Calculated properties

ωB97M-V//ωB97X-D3(BJ) run on gaseous PCl2(NHtBu), name: (tert-butylamino)dichlorophosphine (remark: the ion is at best metastable) finished: cation relaxation energy (E_relaxed − E_neutral geometry) = -0.79 eV
r²SCAN run on InGaZnO4 (P2/m), defect pair of an oxygen-site vacancy and a substitutional hafnium impurity at the indium site, with its cations ordered, on the In site with 6 O neighbours at a mean 2.19 Å and the O site with 1 Ga + 3 In neighbours at a mean 2.15 Å, net spin 1 μB at charge +2 and 0 μB at charge +1, in a metastable form at charge +1 (remark: one charge is never the lowest (negative U); the pair isn't bound at some charges; from an extrapolated curve; such values missed their lab check) finished: relaxation energy in charge state +1, from the equilibrium geometry of charge state +2 = 0.66 eV, Huang–Rhys factor for lattice relaxation after the charge-state change +2 → +1, evaluated in charge state +1 = 27
scalar-relativistic ωB97M-V run on isolated system of one neutral bromine atom and one neutral iridium atom, lowest electronic state found, head-on collision, by centre-of-mass energy (remark: not checked against measurements) finished: internuclear separation at closest approach for E = 300 eV = 0.931 Å, internuclear separation at closest approach for E = 1000 eV = 0.689 Å, internuclear separation at closest approach for E = 3000 eV = 0.508 Å
DD-PBE0 run on an O vacancy holding one H in amorphous In-Ga-Zn oxide (In:Ga:Zn = 4:1:1) (remark: a learned potential made the glass; not checked against measurements; in r2SCAN it would probably ionise first at some sites) finished: site-to-site spread (SD) of the lowest single-jump barrier, metal-site H to OH, q = +1 = 0.27 eV, σ(E_a,min) over sites for a single metal-to-metal H hop, q = +1 = 0.72 eV
PBE0-D3(BJ) run on the gas-phase reaction SiF3(OtBu) → SiF3(OH) + Me2C=CH2 (remark: not checked against measurements) finished: ΔH_rxn at 298 K = 69.8 kJ/mol, reaction entropy at a temperature of 298 K and a pressure of 1 bar = 181 J/(mol K)
LAK on r²SCAN geometries run on B-doped 3C-SiC (F-43m) with 6.25% of the C sites substituted (3.0×10²¹ cm⁻³), periodic array of neutral dopants, at the undoped r2SCAN lattice, no spin-orbit coupling (remark: the same calculation in HSE06 missed its lab check) finished: calculated ΔE_g on doping (host-like band edges) = -0.346 eV
r²SCAN+rVV10 run on wurtzite GaN with Mg on 4.17% of the cation sites and Ge on 4.17% of the cation sites, stress-free, one quasi-random Ga44Mg2Ge2N48 cell (remark: not checked against measurements) finished: static dielectric tensor component ε_11 = ε_22 at constant strain (3 ∥ c) = 9.54, static dielectric constant along c at fixed strain = 10.52
RPBE-D3//r²SCAN+rVV10 run on SiBr4 bound to hydroxylated monoclinic HfO2(-111), areal OH densities: terminal 2.3/nm², bridging 2.3/nm², coverage 0.76 per nm², reacted: split into SiBr3 (on Hf and O) and Br (on Hf), 1 Br-Si bond opened (remark: not checked against measurements; other products may be lower) finished: reactive adsorption energy relative to the gas-phase molecule (negative = exothermic) = -2.01 eV
HSE06 on r²SCAN geometries run on amorphous In-Ga-Zn oxide (In:Ga:Zn = 5:1:3), O atom (bonded to 3 In; 2.94 Å from the defect) at an O vacancy holding one H (charge -1; as H on metal; the missing O was bonded to 2 In, 1 Ga and 1 Zn; nearest metals In at 1.8 Å, In at 1.9 Å, In at 2.7 Å, In at 3.3 Å and Ga at 3.6 Å) (remark: such values missed their lab check; a learned potential made the glass; it may ionize in a larger cell; metals trap two of the electrons, and in HSE06 such forms are almost never as stable as charge +1) finished: ¹⁷O QCC (C_Q) = 5.80 MHz
r²SCAN+rVV10 on r²SCAN geometries run on interstitially incorporated K in amorphous TiO2, charge +1, mean over cells (remark: not checked against measurements; a learned potential made the glass; a lower path may be missing) finished: activation barrier for moving 10 Å from the ground-state site = 3.32 eV
LAK on r²SCAN geometries run on amorphous In2O3, O atom (bonded to 4 In at 2.07 to 2.25 Å), defect-free, quenched sample 2 (remark: such values missed their lab check; a learned potential made the glass) finished: ¹⁷O QCC (C_Q) = 2.94 MHz
HISS run on molecule of O2 occupying an interstice in an amorphous oxide of Ga and Zn in the atomic ratio 1:1, at a site beside a void where it rests at charge 0 as a triplet O2 molecule, with O bonded to no metal, and O bonded to no metal (remark: a learned potential made the glass; not checked against measurements, and a related check on crystals missed; one site in one model) finished: charge-state transition level (0/2-) under the CBM = 1.07 eV, charge-state transition level (0/-) under the CBM = 1.15 eV, charge-state transition level (-/2-) under the CBM = 0.98 eV